Calculated properties

r²SCAN predicts that cubic GaCuMgSc (space group F$\bar{4}$3m) has a small-sphere absorption in water over the 400–700 nm range of 16 μm²/μm³ and a small-sphere absorption in water over the 700–1350 nm range of 6.2 μm²/μm³.
r2SCAN+rVV10 predicts that hexagonal BiZn$_{2}$K$_{2}$As (space group P$\bar{6}$m2) has a real part of the dielectric function at 633 nm of 11 and an optical dielectric constant (imaginary part, 633 nm) of 3.3.
r2SCAN+rVV10 gives tetragonal GaNaBr$_{2}$ (space group P4/mmm) a formation energy per atom of -1.12 eV per atom.
r2SCAN+rVV10 gives rhombohedral Pt$_{3}$Y$_{8}$Te$_{4}$S (space group R$\bar{3}$m) a formation energy per atom of -1.54 eV per atom.